{"compound": "CaMg3O4", "space_group": "Pmmm, no. 47", "system": "p-type carriers", "method": "r2SCAN with spin–orbit coupling", "Seebeck coefficient at 900 K (doping 1e+18 per cm³) [μV/K]": 822, "Seebeck coefficient at 900 K (doping 1e+19 per cm³) [μV/K]": 624, "Seebeck coefficient at 900 K (doping 1e+20 per cm³) [μV/K]": 427, "Seebeck coefficient at 900 K (doping 1e+21 per cm³) [μV/K]": 241}